First-principles data

With r²SCAN-L, we obtain for the Va_{Ni}^{0} defect (site 1 of 4) in RhNi4CuAl6 (space group Amm2) (24-atom simulation cell) a density of states within about 0.4 eV of the Fermi level of 0.401 states/eV per atom.